First-principles data

## initially clean Cu(110) surface with N at a coverage of 5.6 × 10¹⁴ cm⁻², recoil ejection of N from the surface, PKA: outermost N with 4 N–Cu bonds to the surface, direction: outward normal, cell: 0.72 nm², temperature: 0 K
r2SCAN molecular dynamics results
remark: not checked against measurements
estimated final outward KE of ejected N following a recoil of 5.747 eV: 0.03 eV
estimated final outward KE of ejected N following a recoil of 7.591 eV: 2.15 eV